Simulation summary

compound, space group, case, theory, volume [Å³/atom]
AlB₃N₃Sb, "R3m, No. 160", -, DFT (PBEsol), 9.8
AlMg₆Si, "P4/mmm, No. 123", -, r2SCAN+SOC, 19.9
BiK₂Mg₂Sb, "P4mm, No. 99", -, PET-OMat-S (machine-learned potential), 33.7
AlB₂Ga₂N₅, "R3m, No. 160", -, vdW-DF-cx, 9.1
CrIrTa₂, "P4/mmm, No. 123", under 16 GPa pressure, DFT (PBEsol), 14.3
Pd₆TaW, "Cmmm, No. 65", -, EAM (force field), 15.7
Br₃ClCs₂Hg, "Immm, No. 71", -, optB88-vdW, 38.3
HgNa₂S₃SeSi, "Cm, No. 8", -, SevenNet-0 (machine-learned potential), 24.3